First-principles data

Task: estimate the DFT (PBEsol) result for the C adatom on the (0001) surface of ruthenium (P63/mmc) (unreconstructed, with the A step (close-packed, with a square microfacet), on the vicinal (01-19) surface with terraces 10.5 Å wide on average, between A and B steps in turn, one C per 8.1 Å of step, with C at the step, in an hcp hollow, bonded to 2 Ru of the step's foot and 1 Ru of the terrace).
Answer: vertical distance above the unrelaxed step edge -1.01 angstrom, signed horizontal distance from the ideal, unrelaxed step edge (downhill positive) 2.29 angstrom and closest C-Ru contact 1.93 angstrom

Q: What does DFT (PBEsol) give for the Cl adatom on the (111) surface of copper (Fm-3m) (unreconstructed vicinal (557), A-type steps, 12.4 Å terraces, one Cl per 7.6 Å of step, Cl in an hcp site at the step, bound to 2 terrace and 1 step-foot Cu atoms)?
A: The vertical distance above the unrelaxed step edge is -0.19 angstrom, the signed horizontal distance from the ideal, unrelaxed step edge (downhill positive) is 3.12 angstrom and the closest Cl-Cu contact is 2.33 angstrom.